r2SCAN run on amorphous InGaZnO4, 12 O atoms (those within 4 Å of the defect) at interstitial H (charge -1; as H on metal; nearest metals Ga at 1.6 Å, Ga at 2.6 Å, In at 2.7 Å, Zn at 2.9 Å and Ga at 3.0 Å) (remark: not checked against measurements; a learned potential made the glass; usually not the lowest form at this charge; without the cell's charged background, about 0.2 eV higher per unit of positive charge) finished: site-averaged initial-state O 1s CLBE shift relative to the same sites without the defect = -0.21 eV